Computed values

With r2SCAN+rVV10 with HSE06 band edges, we obtain for the 2D heterostructure ZnPS3/MgPSe3 (remark: this method failed a lab check: barrier for holes) a ΔEv (MgPSe3 relative to ZnPS3) of 0.191 eV.

Calculations on the 2D heterostructure LaOBr/MoSe2 with r2SCAN+rVV10 with HSE06 band edges (remark: this method failed a lab check: barrier for holes) yield a ΔEv (MoSe2 relative to LaOBr) of 2.31 eV.

Calculations on PtSSe on MoSTe with r2SCAN+rVV10 with HSE06 band edges (remark: this method failed a lab check: barrier for holes) yield a ΔEv (MoSTe relative to PtSSe) of 1.19 eV.

Calculations on the 2D heterostructure SrFI/HfSSe with r2SCAN+rVV10 with HSE06 band edges (remark: this method failed a lab check: barrier for holes) yield a ΔEv (HfSSe relative to SrFI) of 1.02 eV.